DFT results

At the DFT-PBEsol level, Pt substituting for Co (Pt_Co) in CoRu₅NbTa (P4/mmm) (1 of 4 replaced) shows a unit-cell parameter a of 3.837 Å, a lattice constant c of 7.614 Å, a mean dopant–neighbour distance over the 12 closest atoms of 2.731 Å and a relative change in volume per atom of 1.033 %.
According to DFT-r2SCAN, Ga₆InP₇ (Imm2) has a unit-cell parameter a of 3.896 Å, a lattice parameter b of 27.31 Å and a lattice constant c of 5.519 Å.
At the DFT-r2SCAN level, Pd substituting for Sn in IrSn2 (Fm-3m) (1 in 16) shows a unit-cell parameter a of 6.340 Å, a mean dopant–neighbour distance over the 4 closest atoms of 2.784 Å and a relative change in volume per atom of -1.004 %.
At the DFT-r2SCAN level, Ag₃RhMg₄ (P4/mmm) (remark: doubtful: the k-mesh, or the interpolation on it, may be too coarse) shows a unit-cell parameter a of 3.216 Å and a lattice constant c of 13.24 Å.
At the DFT-r2SCAN level, Mn substituting for Si (Mn_Si) in wurtzite-stannite HgCu₂SiS₄ (1 of 4 replaced) shows a unit-cell parameter a of 7.621 Å, a lattice parameter b of 6.473 Å, a lattice constant c of 6.300 Å, a mean dopant–neighbour distance over the 4 closest atoms of 2.286 Å and a relative change in volume per atom of 1.098 %.
According to DFT-r2SCAN, Hg substituting for Zn (Hg_Zn) in Ga₂ZnTi₅ (C2/m) (1 of 4 replaced) has a unit-cell parameter a of 5.676 Å, a lattice parameter b of 5.675 Å, a lattice constant c of 8.425 Å, a mean dopant–neighbour distance over the 12 closest atoms of 2.902 Å and a relative change in volume per atom of 1.138 %.
At the DFT-r2SCAN level, Pt substituting for Co (Pt_Co) in Co₄NbSc (F-43m) (1 of 16 replaced) shows a unit-cell parameter a of 6.768 Å, a mean dopant–neighbour distance over the 6 closest atoms of 2.481 Å and a relative change in volume per atom of 2.277 %.
According to DFT-r2SCAN, ordered Ga₀.₅Al₀.₅P₀.₂₅As₀.₇₅ (Amm2) has a unit-cell parameter a of 3.975 Å, a lattice parameter b of 7.957 Å and a lattice constant c of 11.23 Å.
At the DFT-r2SCAN level, Al substituting for Co (Al_Co) in a sheet of PtCoSe₄ (1 of 6 replaced) shows a unit-cell parameter a of 3.534 Å, a lattice parameter b of 6.104 Å, a vertical height h between the lowest and highest atoms of 2.925 Å, a mean dopant–neighbour distance over the 6 closest atoms of 2.543 Å and a ΔA_atom/A_atom of 0.693 %.
At the DFT-r2SCAN level, As substituting for S (As_S) (site 3 of 3) in AlLa₃MgS₇ (P6₃) (1 of 14 replaced) shows a unit-cell parameter a of 10.31 Å, a lattice constant c of 6.118 Å, an avg. dopant–NN distance of 2.476 Å and a relative change in volume per atom of 0.351 %.
At the DFT-r2SCAN level, Bi substituting for Sn (site 3 of 3) in Ru5Sn7 (I4mm) (4.76% Bi) shows a unit-cell parameter a of 8.604 Å, a lattice constant c of 6.379 Å, a mean dopant–neighbour distance over the 5 closest atoms of 2.755 Å and a relative change in volume per atom of 0.549 %.
At the DFT-r2SCAN level, Cu₂I₃ (Cc) shows a unit-cell parameter a of 7.253 Å, a lattice parameter b of 12.59 Å, a lattice constant c of 7.187 Å, a mass per unit volume of 5.433 g/cm^3, a nearest-neighbor distance averaged over all atoms of 2.554 Å and an angle β between the conventional lattice vectors a and c of 108.9 degrees.